compound	space group	system	functional	surface energy [J/m²]	experimental value
Ca3Ga2N4	C2/c	(101) surface, ending in Ga over N	r²SCAN	1.1	-
Sc2V3Si4	P41212	(110) surface, ending in Sc4VSi4 over 2 Si	r²SCAN	1.9	-
boron disulfide (1 0 0)	P2_1/c	S termination above 2 S	r2SCAN+rVV10	0.1	-
Hf3Ni4Sb4 (1 0 0)	I-42m	2 Ni termination above Hf3Sb4	r²SCAN	1.7	-
BaSr5Te6	C2/m	(131) surface, ending in BaSr5Te6 over BaSr5Te6	r2SCAN+rVV10	0.4	-
ScTaGe	P4/nmm	(001) surface, ending in Sc over Ge	r²SCAN	1.1	-
YScO3	Pnma	(121) surface, ending in O over 2 O, O and O	r²SCAN	1.4	-
Bi5Nb2O12 (1 0 -1)	C2/m	O termination above O and Bi	r²SCAN	0.2	-
Y2CoRu3 (10-11)	R-3m	a half layer of Ru termination above Y	r²SCAN	1.9	-
SCBO (1 1 2)	I4/mcm	O (out of 3 O) termination above B, 2 O, Cu, 2 O (out of 3 O) and Sr2Cu2B2O2	r²SCAN	0.7	-
NH4V(NH3)O(PO4)	P2_1	(1 0 0)-oriented surface, H termination above H and H	r2SCAN+U+rVV10	0.3	-
RbAu5 (10-10)	P6/mmm	a half layer of RbAu termination above Au	r²SCAN	0.7	-
RbCeSe2 (10-14)	R-3m	Se termination above RbCe	r2SCAN+rVV10	0.5	-
orthorhombic dicalcium silicide (1 0 0)	Pnma	Ca termination above Ca and 2 Si	r²SCAN	0.8	-
C7H9Cl4Hg2NO	P-1	(010) surface, ending in H (out of CNH2) over H, C (out of 3 C), half a plane of C, H, H, CH, half a plane of C, 2 C (out of 3 C), H, CNH (out of CNH2) and O	r2SCAN+rVV10	0.2	-
rock-salt titanium carbide (1 0 0)	Fm-3m	TiC termination above TiC	r²SCAN	1.8	TiC (Fm-3m): mean surface energy = 1.19 J/m² (polycrystal)
Sr2VN3 (0 0 1)	C2/c	N termination above Sr	r²SCAN	1.1	-
MgAg3Zn4 (0 0 1)	Immm	a half layer of Zn termination above AgZn	r²SCAN	1.1	-
Ca4GeN4 (1 0 -1)	P2_1/c	Ge termination above N	r²SCAN	1.1	-
HfOS	P213	(210) surface, ending in O over OS	r²SCAN	1.1	-
La3MnFeS7 (10-10)	P6_3	a half layer of Mn termination above S	r²SCAN	0.8	-
BaTiOF4 (1 1 0)	Pbcm	F termination above Ba	r²SCAN	0.5	-
Sr3Si2As4 (0 1 0)	C2/c	Sr termination above SrAs2	r2SCAN+rVV10	0.8	-
PtGaO2	R-3m	(10-11) surface, ending in half a plane of Ga over O	r²SCAN	2.0	-
AgInAl4Se8 (1 0 0)	C2	Se termination above AlSe and AgInAl2Se4	r2SCAN+rVV10	0.6	-
TiW (0 1 1)	Pmmn	TiW termination above TiW	r²SCAN	2.9	-
Ni3Sn4	C2/m	(001) surface, ending in Ni over Sn	r²SCAN	1.0	-
α-tin monoxide (0 0 1)	-	Sn termination above 2 O	r2SCAN+rVV10	0.3	-
type-I clathrate silicon (1 0 0)	Pm-3n	a half layer of Si termination above 2 Si	r²SCAN	1.3	Si (diamond, Fd-3m): surface energy = 1.36 J/m² (single crystal, (100) face)
Sr3GaP3 (2 0 1)	Cmce	Sr termination above P, Sr, P, Ga, Sr, P and Sr	r2SCAN+rVV10	0.9	-
Mg3Mo2Al18 (1 1 0)	Fd-3m	a half layer of Al termination above a half layer of MgMo, 2 Al, 2 Al, a half layer of Al and Mg2MoAl4	r²SCAN	1.3	-
KB5O7(OH)2·H2O (1 1 0)	P2_1/c	H termination above BO	r2SCAN+rVV10	0.4	-